DFT results

Compound & Symmetry & Functional & Result \\
\hline
In$_{2}$Al$_{2}$NAs$_{3}$ & No. 156 & GAM & N(E) within ~0.2 eV of E$_{F}$ 0.069 states/eV per atom \\
W$_{2}$Co$_{3}$Cu & No. 166 & DFT (PBEsol) & N(E) within ~0.2 eV of E$_{F}$ 1.304 states/eV per atom; spin polarization near the Fermi level -12.57 %; arithmetic mean of the Voigt and Reuss shear moduli 142.4 GPa; VRH Young's modulus 367.9 GPa; C11 508.6 GPa; C12 201.5 GPa \\